DFT results

Q: What does r2SCAN+rVV10 with HSE06 band edges give for a ruthenium interstitial in InAs (indium(III) arsenide) (remark: further charges may be stable)?
A: The (+2/+1) charge transition level above the VBM is 0.04 eV and the (+2/+1) charge transition level below the CBM is 0.38 eV.

Q: What does HSE06 hybrid DFT give for interstitial Cu in anti-CdCl2-type Cs2O (space group R-3m)?
A: The (+2/+1) charge transition level above the VBM is 1.15 eV and the (+2/+1) charge transition level below the CBM is 1.12 eV.

Q: What does HSE06 hybrid DFT give for interstitial H in Ag3AsS4 (space group Pmn21)?
A: The (+1/-1) charge transition level above the VBM is 1.11 eV and the (+1/-1) charge transition level below the CBM is 0.46 eV.

Task: estimate the HSE06 hybrid DFT result for a nitrogen substitutional on sulfur in SnGa4S7 (space group Pc) (Wyckoff position 2a (0.22, 0.24, 0.93)) (remark: further charges may be stable).
Answer: (0/-1) charge transition level above the VBM 0.55 eV and (0/-1) charge transition level below the CBM 2.69 eV

Task: estimate the HSE06 hybrid DFT result for a lithium substitutional on cadmium in CdHoCsTe3 (space group Cmcm) (remark: 4f levels left out).
Answer: (0/-1) charge transition level above the VBM 0.05 eV and (0/-1) charge transition level below the CBM 2.15 eV

Task: estimate the r2SCAN with HSE06 band edges result for Hg on Mg's site in MgHgO2 (space group R-3m).
Answer: (+2/+1) charge transition level above the VBM 0.45 eV, (+2/+1) charge transition level below the CBM 2.76 eV, (+1/0) charge transition level above the VBM 1.03 eV and (+1/0) charge transition level below the CBM 2.18 eV

Task: estimate the r2SCAN with HSE06 band edges result for V on Si's site in Si2ON2 (space group Cmc21).
Answer: (+1/0) charge transition level above the VBM 2.07 eV, (+1/0) charge transition level below the CBM 4.54 eV, (0/-1) charge transition level above the VBM 3.63 eV, (0/-1) charge transition level below the CBM 2.98 eV, (-1/-2) charge transition level above the VBM 6.42 eV and (-1/-2) charge transition level below the CBM 0.18 eV

Task: estimate the r2SCAN+rVV10 with HSE06 band edges result for a fluorine substitutional on sulfur in 2H-tungsten disulphide.
Answer: (+1/0) charge transition level above the VBM 0.76 eV, (+1/0) charge transition level below the CBM 0.81 eV, (0/-1) charge transition level above the VBM 1.32 eV and (0/-1) charge transition level below the CBM 0.25 eV